DFT results

Crystal & Space group & Theory & εs \\
\hline
rhombohedral HfSiC2 & R3m & r2SCAN & 15.3 \\
tetragonal SiS2 & I-42d & PBE & 7.4 \\